Simulation summary

According to optB88-vdW, Hf3TiZr8N4 (C2/m) (remark: doubtful: it includes the strain energy of another functional's geometry) has a formation energy of -1.10 eV/atom. At the DFT-r2SCAN level, ZrRhGe (Pnma) shows a formation energy of -1.01 eV/atom. According to DFT-r2SCAN, MgNi4P2 (R-3m) has a formation energy of -0.47 eV/atom. At the SOGGA level, V3NiPt (Cmcm) shows a formation energy of -0.33 eV/atom. According to SevenNet-l3i5 (machine-learned potential), Pt2CoNi3Cu2Ru8 (I4mm) has a formation energy of 0.20 eV/atom. According to vdW-DF3-opt2, Y3IrAg2 (P-3m1) (remark: doubtful: it includes the strain energy of another functional's geometry) has a formation energy of -0.55 eV/atom. At the DFT (LDA) level, a two-dimensional structure of W3MoS4Te4 (Cm) (1-layer slab) (remark: doubtful: it includes the strain energy of another functional's geometry) shows a formation energy of -0.55 eV/atom. At the mBEEF level, HfFePtAl (F-43m) (remark: doubtful: it includes the strain energy of another functional's geometry) shows a formation energy of -0.88 eV/atom. At the SevenNet-0 (machine-learned potential) level, Cd5OS4 (I-4m2) shows a formation energy of -0.69 eV/atom. At the PET-MAD-S 1.6 (machine-learned potential) level, In3Se4 (Fd-3m) shows a formation energy of -0.63 eV/atom. At the DFT-r2SCAN level, RuPd3SiGe3 (Pm) shows a formation energy of -0.43 eV/atom. At the rVV10 level, a two-dimensional structure of CoI3 (R-3) (1-layer slab) shows a formation energy of -0.42 eV/atom.